Task: estimate the r²SCAN result for W14Os3Ir15 (P21/m).
Answer: density 21.18 g/cm³, energy above competing phases 35 meV/atom, cohesive energy 7.85 eV/atom and states at Fermi level 0.57 per eV per atom

Task: estimate the r²SCAN result for Nb2CoAl3 (P4332, No. 212).
Answer: density 6.12 g/cm³, energy above competing phases -37 meV/atom, cohesive energy 5.22 eV/atom and states at Fermi level 0.54 per eV per atom

Q: What does r²SCAN give for Y2(CN2)3 (C2/m, No. 12)?
A: The density is 3.53 g/cm³, the energy above competing phases is -217 meV/atom and the cohesive energy is 6.37 eV/atom.

Measurements on Al8C3N4 (R-3m) find a density of 3.05 g/cm³.
Task: estimate the r²SCAN result for Al8C3N4 (R-3m, No. 166).
Answer: density 3.11 g/cm³, energy above competing phases 116 meV/atom, cohesive energy 5.58 eV/atom and states at Fermi level 0.09 per eV per atom